formula & case & functional & remark & mean ICOHP of the intact Ge–Ge back bonds before modification, for surface Ge bonded to 1 F of the added atoms [eV] & ICOHP_avg,after of retained Ge–Ge back bonds for surface Ge coordinated by 1 added F [eV] \\
\hline
Ge(100)-(2×1), with one Cl on each dimer atom, after replacing 3.1 Cl per nm² by F & 1.28 nm² cell & r2SCAN+rVV10 & from a provisional projection & -4.98 & -5.09 \\